DFT results

tetragonal Zn5Zr4Y (P4/mmm) | r2SCAN meta-GGA | volume-normalized absorption cross section of a small nanosphere in water (400–700 nm) 14 μm²/μm³ | volume-normalized absorption cross section of a small nanosphere in water (700–1350 nm) 4.5 μm²/μm³